When chalcopyrite ZnSiN2 is calculated with HSE06, the calculated band gap Eg is 4.6 eV.

When CdAsP [P3m1, No. 156] is calculated with PBEsol, the atomic volume is 20 Å³ per atom.

We ran r2SCAN+SOC on Pt2B [P6_3/mmc, No. 194] and found that its atomic volume is 13 Å³ per atom.

When CuAg2Sn [I4/mmm, No. 139] is calculated with TM, the DOS within ~0.2 eV of EF is 0.273 states/eV per atom.

We ran PBEsol on BaAgAuF6 [C2, No. 5] (remark: without LO-TO splitting) and found that its highest optical phonon frequency at Γ is 589 cm-1.

We ran HSE06 on monoclinic BaCO3 and found that its calculated direct band gap is 6.449 eV.

When BaCdIn3 [I-4m2] (+1% uniaxial strain along [100]) is calculated with r2SCAN, the atomic volume is 30 Å³ per atom.

We ran PBEsol on Mg2Ge2AsP3 [C2, No. 5] and found that its atomic volume is 23 Å³ per atom.

When Sc4Zn3Al [R-3m, No. 166] is calculated with r2SCAN, the atomic volume is 19 Å³ per atom.

We ran r2SCAN on Cd2HgTe3 [P-4m2, No. 115] and found that its atomic volume is 35 Å³ per atom.

We ran HSE06 on MgYPt2Si2 [P-3m1, No. 164] and found that its calculated band gap Eg is 0.0 eV.

We ran PET-OMAD-S (machine-learned potential) on Ga3BP4 [Cm, No. 8] and found that its aggregate compressional wave velocity VP is 6.435 km s⁻¹, its vt (polycrystal) is 3.701 km s⁻¹ and its θD^el is 469.6 K.

We ran LDA on BaPdBiO6 [P312, No. 149] and found that its calculated band gap Eg is 0.0 eV.

We ran PBEsol+D3(BJ)-ATM on Sr2GeO4 [I4/mmm, No. 139] and found that its calculated direct band gap is 3.460 eV.

When In2Ga4As3Sb3 [P3m1] is calculated with HSE06, the calculated band gap Eg is 0.2 eV.

We ran N12-SX on LiBeP [P63/mmc] and found that its calculated band gap Eg is 0.0 eV.